First-principles data

crystal, system, theory, remark, thickness coupling coefficient kt² [%]
wurtzite GaN with Be on 25% of the cation sites and Si on 25% of the cation sites, "stress-free, one quasi-random Ga24Be12Si12N48 cell", GGA-PBEsol, not checked against measurements, 0.9
wurtzite-structure GaN with 16.7% of its cation sites occupied by B, "fully relaxed, single Ga₄₀B₈N₄₈ SQS", HSE, not checked against measurements; functionals disagree widely, 0.1
wurtzite GaN with Sc on 41.7% of the cation sites, "(0001) film at +3% biaxial strain, one quasi-random Ga28Sc20N48 cell", GGA-PBEsol, not checked against measurements, 35.6
wurtzite-structure GaN with 33.3% of its cation sites occupied by Sc, "(0001) epitaxial film, 0% biaxial strain, alloy modeled by one Ga₃₂Sc₁₆N₄₈ SQS", r²SCAN, not checked against measurements, 8.9
"wz-Al₀.₇₅Sc₀.₂₅N with Hf and compensating vacancies on 6.25% and 2.08% of the cation lattice sites, respectively", "(0001) epitaxial film, 0% biaxial strain, alloy modeled by one Al₃₂Sc₁₂Hf₃N₄₈ SQS", r²SCAN, the same calculation in r2SCAN+rVV10 missed its lab check, 19.7
wurtzite Zn0.67Mg0.33O with La on 12.5% of the cation sites and compensating vacancies on 6.25% of the cation sites, "stress-free, one quasi-random Zn23Mg16La6O48 cell", DFT-LDA, not checked against measurements, 11.7
wurtzite-structure Al₀.₇₅Sc₀.₂₅N with 16.7% of its cation sites occupied by La, "(0001) epitaxial film, -1% biaxial strain, alloy modeled by one Al₂₈Sc₁₂La₈N₄₈ SQS", r²SCAN+rVV10, this method missed its lab check, 8.4
wurtzite AlN with Mg on 8.33% of the cation sites and Ti on 8.33% of the cation sites, "(0001) film at +1% biaxial strain, one quasi-random Al40Mg4Ti4N48 cell", GGA-PBEsol, the same calculation in r2SCAN+rVV10 missed its lab check, 15.0
wurtzite-structure AlN with 8.33% of its cation sites occupied by Yb, "fully relaxed, single Al₄₄Yb₄N₄₈ SQS", DFT-LDA, the same calculation in r2SCAN+rVV10 missed its lab check, 10.7
wurtzite-structure ZnO with 33.3% of its cation sites occupied by Mg, "(0001) epitaxial film, +2% biaxial strain, alloy modeled by one Zn₃₂Mg₁₆O₄₈ SQS", r²SCAN+rVV10, not checked against measurements, 23.4
wurtzite AlN with 8.33% Mg and 8.33% Hf on the cation sublattice, "fully relaxed, single Al₄₀Mg₄Hf₄N₄₈ SQS", r²SCAN, the same calculation in r2SCAN+rVV10 missed its lab check, 10.5
wurtzite-structure GaN with 25% of its cation sites occupied by Sc, "(0001) epitaxial film, +2% biaxial strain, alloy modeled by one Ga₃₆Sc₁₂N₄₈ SQS", r²SCAN+rVV10, not checked against measurements, 13.6
wurtzite-structure AlN with 25% of its cation sites occupied by Sc, "(0001) epitaxial film, 0% biaxial strain, alloy modeled by one Al₃₆Sc₁₂N₄₈ SQS", r²SCAN+rVV10, this method missed its lab check, 16.1
wurtzite-structure AlN with 16.7% of its cation sites occupied by In, "(0001) epitaxial film, +1% biaxial strain, alloy modeled by one Al₄₀In₈N₄₈ SQS", r²SCAN, the same calculation in r2SCAN+rVV10 missed its lab check, 7.0
wurtzite GaN with 4.17% Mg and 4.17% Ge on the cation sublattice, "fully relaxed, single Ga₄₄Mg₂Ge₂N₄₈ SQS", GGA-PBEsol, not checked against measurements, 1.6
wurtzite Ga0.75Sc0.25N with Y on 4.17% of the cation sites, "stress-free, one quasi-random Ga34Sc12Y2N48 cell", r²SCAN+rVV10, not checked against measurements, 9.3